Simulation summary

Crystal  Space group  System  Method  Remark  Result
Y₈RuCu₂  -  (110) slab, about 10 Å thick, orientation given in the ordered crystal's axes, with lanthanum in place of the outermost yttrium  HSE06  doubtful  work function 2.83 eV
orthorhombic Ta₂CN  Cmc2₁, no. 36  -  r2SCAN+SOC  -  electronic density of states near the Fermi level (within about 0.2 eV) 0.510 states/eV per atom
triclinic CuAg₃Zn₂Sn₂S₈  P1, no. 1  -  r2SCAN+SOC  -  volume 22.2 Å3/atom
orthorhombic CaTi₂In₃Ga  Fmm2, no. 42  -  r2SCAN  -  mass per unit volume 6.204 g/cc; mean NN distance 2.878 angstrom; lattice constant a 5.568 angstrom; b 10.15 angstrom; c-axis lattice parameter 10.41 angstrom; mean nearest-neighbour (NN) distance of gallium for a coordination number of 11 3.041 angstrom
tetragonal Ca₂Mg₅As₃N₂  I4/mmm, no. 139  neutral point defect Cᵢ, 24-atom host supercell, chemical potentials taken from the elemental phases  PBEsol  -  E_form 2.67 eV
(100)-oriented tetragonal TiSiC₂ surface  P-4m2, no. 115  11.1 Å slab  HSE12s  -  calculated lowest direct band-gap energy E_dir 1.143 eV
Sc2Cu2In  P4/mbm  -  SCAN+rVV10  -  electronic density of states near the Fermi level (within about 0.2 eV) 0.701 states/eV per atom
(001)-oriented orthorhombic Sr₂Bi₃ surface  Pnna, no. 52  9.9 Å slab  r2SCAN+rVV10  -  calculated band gap 0.00 eV
PdAu3In2  C2/m  -  r2SCAN  doubtful: the k-mesh, or the interpolation on it, may be too coarse  lattice constant a 13.14 angstrom; b 3.848 angstrom; c-axis lattice parameter 9.632 angstrom
orthorhombic Lu₅Sn₃O  Fmmm, no. 69  neutral point defect V_O, calculated in a cell of 36 atoms  PBEsol  -  electronic density of states near the Fermi level (within about 0.4 eV) 0.626 states/eV per atom
rhombohedral Mn₃WO₆  R-3, no. 148  neutral point defect Oᵢ, calculated in a cell of 40 atoms  HSE12  not the ground state  calculated largest gap near EF 2.927 eV; calculated highest occupied to lowest unoccupied eigenvalue gap 2.927 eV; M_tot per cell 58 μB; maximum local spin moment 4.416 μB
(11-20)-oriented hexagonal LaPtAs surface  P-6m2, no. 187  8.7 Å slab  PBEsol  -  electronic density of states near the Fermi level (within about 0.2 eV) 0.422 states/eV per atom
(11-20)-oriented hexagonal ScSH surface  P-6m2, no. 187  5.2 Å slab  WC  -  surface energy σ 1.52 J m-2
(010)-oriented monoclinic CoCrP₂ surface  P2₁/m, no. 11  6.1 Å slab  HSE06  -  electronic density of states near the Fermi level (within about 0.2 eV) 0.201 states/eV per atom; spin polarization near the Fermi level 42.39 %; maximum local spin moment 2.802 μB
trigonal CoPt₂Ni₉  P-3m1, no. 164  -  EAM (force field)  -  vt (polycrystal) 2.481 km/s; Debye temperature ΘD from the average sound velocity 370.1 K
orthorhombic FeAl₆  Cmcm, no. 63  point defect Na_Al (site 2 of 3), sublattice concentration 1/24  r2SCAN  -  electronic density of states near the Fermi level (within about 0.4 eV) 0.282 states/eV per atom
(101)-oriented tetragonal Ag₂HgI₄ surface  I-42m, no. 121  22.6 Å slab  PET-MAD-S 1.6 (machine-learned potential)  -  surface energy σ 0.11 J m-2
(110)-oriented tetragonal Mg₃Zn₂In surface  P4/mmm, no. 123  4.6 Å slab  r2SCAN  -  work function 3.93 eV
V4Pt5Pd  P4/mmm  -  r2SCAN  -  lattice constant a 2.703 angstrom; c-axis lattice parameter 19.51 angstrom
trigonal Mn₂Rh₃Ge  P-3m1, no. 164  -  PBEsol  -  net magnetic moment μ 1.49 Bohr magnetons per atom
monoclinic Sr₂MoO₅  C2/m, no. 12  point defect W_Mo, sublattice concentration 1/4  DD-r2SCANH+SOC  -  calculated largest gap near EF 5.419 eV; calculated highest occupied to lowest unoccupied eigenvalue gap 5.419 eV
(101)-oriented tetragonal RbCaCl₃ surface  P4/mbm, no. 127  4.4 Å slab  LDA  -  valence band maximum below the vacuum level 6.85 eV
HfTi2VN4  P4mm  neutral N vacancy (next to 4 Hf, 1 Ti and 1 V), 32-atom cell  r2SCAN  -  electronic density of states near the Fermi level (within about 0.4 eV) 0.555 states/eV per atom
rhombohedral BaCu₄As₂  R-3m, no. 166  -  WC  doubtful: it includes the strain energy of another functional's geometry  formation energy -0.34 eV atom⁻¹